Computed values

In the lab, Ti2O3 (R-3c) shows a work function of 3.9 eV (single crystal, (10-12) face, UHV cleaved). Calculations on a (001)-oriented surface of Th2S3-type Ti₂O₃ (Pnma) (slab thickness = 16.4 Å) with GGA-PBE yield a work function of 3.41 eV.
Experiment gives PbSe (Fm-3m) a smallest direct gap of 0.29 eV (rocksalt, 300 K, direct). With HSEsol, we obtain for rock-salt PbSe (Fm-3m) a calculated smallest direct gap of 0.772 eV.
With GGA-PBEsol, we obtain for MgZnCd8Se10 (Pm) (remark: doubtful: it includes the strain energy of another functional's geometry) an energy of mixing from MgCd4Se5 and ZnCd4Se5 in the Cm structure of -0.290 meV/atom.
With rVV10, we obtain for neutral Teᵢ in GeCr₂SiTe₆ (R3) (30 atoms per supercell) a net spin moment of the cell of 18 μB and a largest spin moment on one atom of 2.959 μB.
With r2SCAN+rVV10, we obtain for MnSb₂Se₄ (P1̄) (remark: not the ground state) a density of states within about 0.4 eV of the Fermi level of 0.026 states/eV per atom and a largest spin moment on one atom of 4.394 μB.
Calculations on a (112̄0)-oriented slab of MgSiAs₂ (about 10 Å thick, orientation given in the ordered crystal's axes, with bismuth in place of the outermost arsenic) with LDA yield a calculated band gap of 0.24 eV.
With PET-OMAD-S (machine-learned potential), we obtain for a (112̄0)-oriented surface of WC-type NbN (P6̄m2) (slab thickness = 4.4 Å) a surface energy of 2.85 J/m².
With GGA-PBEsol, we obtain for the (110) surface of AuAlGa (F-43m) (6.4 Å film) a work function of 4.59 eV.